First-principles data

Within ωB97M-V/SMD//B3LYP-D4 with no outer waters, the aqueous species CeF2(H2O)6²⁺ (dodecahedral, S = 0) is found to have an IAO charge on Ce of 1.49 e, an IAO charge per coordinated F (avg.) of -0.39 e, a mean IAO partial charge on the H₂O ligands of 0.22 e and an intrinsic atomic orbital (IAO) charge of the most positive hydrogen of 0.438 e.
a stack of monoclinic ZrO2(010) between TiN(001) electrodes with 5.5 more O per nm² was studied in GGA-PBEsol (remark: one small model of the interface), where its areal Bader electron transfer to the metal gate (positive = gate gains electrons) equals -5.87 per nm².
Within GGA-PBEsol, Cu2HfIn in #225 (r2SCAN-relaxed structure) is found to have a ρ₀λ product (constant mean free path approximation) of 12.4 ×10⁻¹⁶ Ω m².
Within r²SCAN, slip by [010] on (101) in TiSi in Pnma (between atomic planes 1.02 Å apart, axes b < c < a) (remark: not checked against measurements; this method probably overstates the magnetism) is found to have an unstable stacking fault energy γ_usf with in-plane relaxation also allowed of 2027 mJ/m² and a fractional slip displacement at the energy maximum, with lateral as well as normal relaxation of 0.43.
an NbOI2-type monolayer of NbOCl2 (at +4% biaxial strain, relaxed from a polar start) was studied in GGA-PBEsol (remark: the same calculation in r2SCAN+rVV10 missed its lab check), where its polar displacement of the metals along the metal-oxygen chain axis equals 0.233 Å.
D022 TaNi3 in I4/mmm (r2SCAN structure) was studied in r2SCAN with spin–orbit coupling, where its ρλ along the a axis at constant λ equals 12.7 ×10⁻¹⁶ Ω m², its (ρ₀λ)_c, constant mean free path equals 15.1 ×10⁻¹⁶ Ω m² and its resistivity × mean free path (constant MFP, based on direction-averaged conductivity) equals 13.4 ×10⁻¹⁶ Ω m².
Within rev-vdW-DF2, NiCp adsorbed on Ni-terminated δ-Ni2Si(100) (axes b < a < c) (remark: this method missed its lab check) is found to have a formation energy E_f with respect to solid nickel and gaseous CH4 and H2 of 4.21 eV.
Within RPBE//rev-vdW-DF2, the reaction TiI4* + SiH3* → TiI3* + SiH3I* on Si-terminated C49-TiSi2(021) (axes a < c < b) (remark: this method puts whole depositions too far uphill; the surface itself rearranges) is found to have a ΔrE for separately adsorbed species of 0.78 eV.
the reaction Ti(NH2)Br2* → Ti(NH)Br2* + H* on N/Ti-terminated TiN(100) was studied in r2SCAN+rVV10//rev-vdW-DF2 (remark: the same calculation in rev-vdW-DF2 missed its lab check), where its intrinsic activation energy of the surface step, from the adsorbed reactant equals 0.99 eV.
Tricarbonyl(trimethylenemethane)ruthenium adsorbed on a full inhibitor layer of bis(dimethylamino)dimethylsilane (bound by SiMe2(NMe2)2 + H* → SiC4H12N* + C2H7N; 1.7 per nm²) on amorphous HfO2 with 6.7 OH per nm² (1.19 nm² cell) was studied in transition-state theory on optB88-vdW//r2SCAN+rVV10 (remark: not checked against measurements; one patch of a glass that a learned potential made; with estimated vibrations), where its log10 k_des (k_des in s⁻¹) for desorption of the intact molecule at 150 °C equals 10.5, its log10 k_des (k_des in s⁻¹) for desorption of the intact molecule at 250 °C equals 11.9 and its log10 k_des (k_des in s⁻¹) for desorption of the intact molecule at 350 °C equals 12.8.
A complex of substitutional carbon on the silicon site and a silicon-site vacancy in zinc-blende Si0.5Ge0.5 (an ordered alloy, charge -1, spin 1/2, about Cs symmetry, nucleus: Ge with 1 C at 2.09 Å and 2 Si at 2.50 to 2.51 Å, 3.53 Å from the atom with the most spin) was studied in DD-PBE0 on HSE06 geometries (remark: the ground state is unsure; may be spin-contaminated; rough, as it's sensitive to the k-mesh; the isotropic part lacks core polarization), where its ⁷³Ge Fermi contact hyperfine interaction equals 45.8 MHz and its ⁷³Ge axial hyperfine parameter b (defined by A∥ = a + 2b) equals 3.62 MHz.
Within r2SCAN + Boltzmann transport with a constant mean free path, LaRhSi in #198 (r2SCAN-relaxed structure) (remark: not checked against measurements) is found to have a Δρ⊥/ρ0 (orbital, averaged over three axes, Bλ = 100 T·nm) of 0.71 %, a Δρ⊥/ρ0 (orbital, averaged over three axes, Bλ = 1000 T·nm) of 41 %, an orbital magnetoresistance with field parallel to current (average of three axes, B times mean free path = 100 T nm) of 0.30 % and an orbital magnetoresistance with field parallel to current (average of three axes, B times mean free path = 1000 T nm) of 12 %.